Calculated properties

With hybrid DFT (HSE06), we obtain for the Cl-decorated Si dangling-bond defect (two Si-Si back bonds, one Si-O back bond) close to the Si(001)-HfO₂ interface (0.6 Å deep in Si, interface 2, bottom Si(001)/HfO₂ interface) (remark: one site in one model; the site was built around H, so may be tight; a lower structure may be missing; not checked against measurements) an E(products) − E(reactants) for passivation by atom exchange with molecular Cl₂, with ε_F at silicon midgap of -2.75 eV and a passivation reaction energy ΔE_r (products minus reactants, HCl source, 1/2 H₂ by-product, E_F at mid-gap of Si) of -1.77 eV.
With transition-state theory on r²SCAN+rVV10 (no better than guessing on published processes), we obtain for the initial uptake of B2H6 with no inhibitor on Si0.5Ge0.5(100)-(2×1), with one Cl on each dimer atom versus amorphous SiO2 with 4.1 OH per nm² (under 10 Pa of precursor) (remark: this method missed its lab check on sticking probabilities; first steps on ideal surfaces, not a film's selectivity; one patch of a glass that a learned potential made; the limits are for a further step that takes 1 s or no time; the slab has a lower form; this approach missed its lab check on selectivity; uptake on Cl-terminated SiGe may be too low) a lower bound on log10 of the ratio of the uptake rate on Cl-terminated SiGe to that on SiO₂ at 400 °C of -13.4, a lower bound on log10 of the ratio of the uptake rate on Cl-terminated SiGe to that on SiO₂ at 500 °C of -13.4, a lower bound on log10 of the ratio of the uptake rate on Cl-terminated SiGe to that on SiO₂ at 600 °C of -13.4, an upper limit of log10(uptake rate on Cl-terminated SiGe / uptake rate on SiO₂) at 400 °C of -6.9, an upper limit of log10(uptake rate on Cl-terminated SiGe / uptake rate on SiO₂) at 500 °C of -5.9 and an upper limit of log10(uptake rate on Cl-terminated SiGe / uptake rate on SiO₂) at 600 °C of -5.2.